Computed values

Q: What does DFT (r2SCAN) give for Mo₂RuAl (space group P4mm)?
A: The formation enthalpy is -0.16 eV/atom.

Task: estimate the DFT (r2SCAN) result for Sc₅YO₉ (space group P31m).
Answer: V/N 11.4 A^3/atom

Q: What does rVV10 give for TiP₂S₆ (space group R3)?
A: The elastic stiffness constant C33 is 33.39 GPa, the elastic stiffness constant C44 is 7.07 GPa and the νH is 0.238.

Q: What does r2SCAN+rVV10 give for RuSeF (space group P3m1)?
A: The theoretical band gap is 0.00 eV.